* CuAu-I ordered GaInAs2 [P-4m2], indium vacancy neighboring an interstitial hydrogen atom (V_In–H_i), ordered alloy, ground-state structure in each charge state: r2SCAN meta-GGA (remark: not checked against measurements) V_rel (q = 0) -19.1 Å³, slope of the defect formation energy versus biaxial strain in the (001) plane (tensile positive) for charge state 0 180 meV/%, minimum strain derivative of the defect formation energy over orientations, uniaxial tension along [100] of the tetragonal cell, charge state 0 22 meV/%, strain coefficient of the formation energy (tension positive) for uniaxial loading along [100] of the tetragonal cell with free lateral relaxation, most positive over orientations, charge 0 155 meV/%
* W((CH3)3CN)2(CH3NCH2)(N(CH3)2) adsorbed on Si-terminated tetragonal WSi2(112): rev-vdW-DF2 r_max(C–C), adsorbate-internal bonds 1.54 Å
* α-PbO2-type TiO2 with 1 Mg for Ti and 2 F for O in 8 formula units, lowest arrangement found, stress-free, space group C2: r²SCAN+rVV10 (remark: not checked against measurements; the α-PbO2-type cell's phonons weren't tested) length of the shortest cell axis 4.534 Å, second-longest lattice constant 4.919 Å, largest unit cell length 5.518 Å, V/f.u. 30.77 Å³, maximum atomic offset with respect to the ideal structure 0.13 Å
* amorphous SiO2 with 4.1 OH per nm², etch step (*O)3SiF + CH2F2(g) → (*O)2SiF2 + *OCH2F (CH2F2 breaking the Si-O back bond), at the Si that starts bonded to F at 1.58, O at 1.60, O at 1.61 and O at 1.63 Å, whose 1.63 Å bond breaks, 1.45 nm² cell: r²SCAN+rVV10 (remark: one patch of a glass that a learned potential made; one site of one small amorphous model; the reference surface relaxed to a lower form; the surface is metastable, as it has a lower form) ZPE correction to Ea (adsorbed state → TS) -0.07 eV, zero-point correction to the barrier measured from the separated reactants -0.05 eV, ZPE correction to E_ads (before reaction) 0.03 eV, ΔE_ZPE for forming the product from the separated reactants 0.02 eV
* shorted FeCAP made of (001)-oriented Pca21 HfO2 and Ag(111) electrodes, 8 cation planes thick, fcc Ag strained to fit the film, abrupt single-domain model, polarization counted from cubic fluorite, at the interface that the polarization points away from: r²SCAN+rVV10 (remark: not checked against measurements) d(outermost film cations–first electrode plane) 3.09 Å, corrugation of the electrode plane nearest the film 0.25 Å, areal charge density σ of the nearer electrode half from Bader analysis 1.91 e/nm², avg. Bader charge, outermost film O -1.23 e, signed distance from the film's outermost cation plane to its outermost oxygen atom (outward positive) 1.25 Å
* surface reaction NH3(ads) + Cl(ads) → NH2(ads) + HCl(ads) on Al/Ni-terminated NiAl(110): rev-vdW-DF2 (remark: this method missed its lab check) activation energy relative to the separately adsorbed reactants 1.44 eV
* initially bare Rh(100), after adsorbing 27.9 O per nm², 1.15 nm² cell: r²SCAN+rVV10 (remark: a rebuilt layer, which a real surface needn't reach; from a provisional projection; its electronic state is in doubt) mean O-Rh ICOHP for added O bonded to 3 Rh -3.57 eV, average covalent bond order ICOBI between O and Rh for newly added O bonded to 3 Rh 0.53
* elementary step Pt(CH3)2* + * → Pt(CH3)* + CH3* on Pt(111): rev-vdW-DF2 (remark: this method puts whole depositions too far uphill) energy change of the surface reaction, each species adsorbed on its own -0.04 eV
* tetragonal (P42/nmc) ZrO2 with Sc on 3.12% of the cation sites and Ta on 3.12% of the cation sites, stress-free, one quasi-random Zr30ScTaO64 cell: r²SCAN+rVV10 (remark: not checked against measurements) Hill-averaged bulk modulus 193 GPa, Hill shear modulus, GH 67 GPa
* gas-phase dissociative ionization e⁻ + InH2(NEtMe) → InH2⁺ + NEtMe + 2 e⁻: r²SCAN-D4//ωB97X-D3(BJ) (remark: not checked against measurements) thermochemical threshold Eth(0 K) 9.24 eV
* interstitial H in amorphous In-Ga oxide (In:Ga = 1:1), 180-atom sample no. 6: DD-PBE0 + transition-state theory with r²SCAN prefactors (remark: a learned potential made the glass; the activation energy is too high, to judge by measurements) lg(D / cm² s⁻¹) at 100 °C for q = +1 -20.7, lg(D / cm² s⁻¹) at 200 °C for q = +1 -16.6, lg(D / cm² s⁻¹) at 300 °C for q = +1 -13.9, lg(D / cm² s⁻¹) at 400 °C for q = +1 -11.9
* gaseous BeI2, name: beryllium diiodide: binary-encounter-Bethe (BEB) theory on Hartree-Fock orbitals with an ωB97M-V threshold (remark: not checked against measurements) electron collisional ionisation rate coefficient in a Maxwellian plasma with kT_e = 2 eV 6.1e-16 m³/s, electron collisional ionisation rate coefficient in a Maxwellian plasma with kT_e = 3 eV 4.6e-15 m³/s, electron collisional ionisation rate coefficient in a Maxwellian plasma with kT_e = 5 eV 2.6e-14 m³/s, electron collisional ionisation rate coefficient in a Maxwellian plasma with kT_e = 10 eV 1.1e-13 m³/s
* MnP-type PdGe [Pnma], DFT-r2SCAN optimised structure, b0 < a0 < c0: HSE06 hybrid DFT ballistic conductance per unit area across the (111) plane 0.526 ×10¹⁵ S/m²
* diamond-cubic Ge, manganese at a substitutional site (Mn_Ge), net magnetization 3 μB (q = 0), 4 μB (q = -1): r²SCAN + one-dimensional multiphonon theory with HSE06 coupling (remark: may be a broken-symmetry spin state; depends on the cell's size; the carrier changes its orbital on the way; from an extrapolated curve; other routes probably dominate; such values missed their lab check badly, and real capture can be far faster) direct multiphonon-emission cross section for conduction-band electron capture at 300 K, q = 0 3.4e-23 cm²
* the gas-phase reaction [BaH2]2 → 2 BaH2: a collision-limit estimate on r²SCAN-D4//PBE0-D3(BJ) (remark: not checked against measurements) log10(k∞,max/s⁻¹) at 200 °C -7.4, log10(k∞,max/s⁻¹) at 300 °C -2.9, log10(k∞,max/s⁻¹) at 400 °C 0.3
* clean (110)-oriented GaAs surface, reaction Al (adatom) + Ga (top layer) → Al (top layer) + Ga (adatom) (an adatom's exchange into the top layer), surface cell area 1.35 nm²: r²SCAN+rVV10 (remark: not checked against measurements) reaction energy -0.57 eV
* the fcc Ir(001) / 6.8 Cl atoms per nm² / fcc Ir(001) junction, listed from the bottom up, close-packed rows parallel: DFT (PBEsol) (remark: the same calculation in r2SCAN missed its lab check; an idealized interface; a lower structure may exist) smallest work of separation among the possible fracture planes 2.24 J m-2
* w-AlN, substitutional tungsten on the aluminum site (W_Al), direction-averaged, defect charge +3, carrier-phonon scattering not included: PBEsol (partly with r²SCAN force constants) + T-matrix and Boltzmann transport (remark: the same calculation in r2SCAN missed its lab check on dopants that give free carriers; the defect's scattering is probably a little low) κph (T = 300 K, n_def = 1 × 10¹⁷ cm⁻³) 310 W/(m·K), lattice thermal conductivity at 300 K for a defect concentration of 1 × 10¹⁸ cm⁻³ 289 W/(m·K), κ_lat(300 K) at a defect concentration of 1×10¹⁹ cm⁻³ 206 W/(m·K), κL at 300 K with 1 × 10²⁰ defects/cm³ 80.0 W/(m·K)
* InGaZnO4 (amorphous), O atom (bonded to 1 In, 2 Ga and 1 Zn at 1.87 to 2.27 Å), no defects, quench #6: r2SCAN meta-GGA (remark: such values missed their lab check; a learned potential made the glass) oxygen-17 quadrupolar coupling C_Q 2.77 MHz, ηQ 0.10
* the gas-phase reaction Ga(iPr)3 + HF → Ga(iPr)2F + C3H8: transition-state theory on CCSD(T)//PBE0-D3(BJ) (remark: not checked against measurements; the barrier from the reactants' complex may be much higher) common logarithm of the pseudo-unimolecular rate constant in s⁻¹ at 200 °C with the co-reactant at 100 Pa 0.7, common logarithm of the pseudo-unimolecular rate constant in s⁻¹ at 300 °C with the co-reactant at 100 Pa 1.1, common logarithm of the pseudo-unimolecular rate constant in s⁻¹ at 400 °C with the co-reactant at 100 Pa 1.4
* CCOH(ads) → CCO(ads) + H(ads) on the Cu(111) surface: harmonic transition-state theory on rev-vdW-DF2 (remark: this method missed its lab check on barriers) log10 of the rate constant of the forward reaction in s⁻¹ at 200 °C 8.6, log10 of the rate constant of the forward reaction in s⁻¹ at 300 °C 9.4, log10 of the rate constant of the forward reaction in s⁻¹ at 400 °C 9.9, log10 of the reverse rate coefficient in s⁻¹ per surface site at 300 °C, for unit coverages of the reacting species -0.6
* gas-phase dissociative electron attachment e⁻ + GeMe3(acac) → GeMe3 + acac⁻, acac: acetylacetonato: ωB97M-V//ωB97X-D3(BJ) (remark: not checked against measurements) thermochemical threshold Eth(0 K) 0.65 eV
* Pt on S's site in free-standing monolayer 1T-PtS2: r²SCAN+rVV10 (remark: such values missed their lab check) acceptor level (-1/0) above Ev 2.42 eV, acceptor level (-1/0) below Ec -0.35 eV, (0/-1) charge transition level relative to the vacuum level -4.26 eV
* HOI⁺ → I⁺ + OH in the gas phase: ωB97M-V//ωB97X-D3(BJ) (remark: not checked against measurements) dissociation energy at 0 K 2.59 eV